When (0001) cleavage through a layer of substitutional In on Co sites in Co [P63/mmc] (4.78 In atoms/nm² (1 per 4 primitive surface cells), charge-neutral supercell, cleaved between atomic layers 1.98 Å apart) is calculated with PBEsol, the max. atomic magnetic moment (rigid opening displacement δ = 2.2 Å) is 1.78 μ_B and the maximum local magnetic moment at large rigid separation is 1.79 μ_B.
We ran PBEsol on rescaled r²SCAN geometries on a free-standing [0001] nanowire (d = 0.8 nm) of Ru [P63/mmc] (16 atoms/cell) and found that its largest local magnetic moment on any atom is 0.77 μ_B, its algebraically smallest magnetic moment on any atom (largest moment defined as positive) is -0.77 μ_B and its sum of local magnetic moments per 16-atom cell is 0.00 μ_B.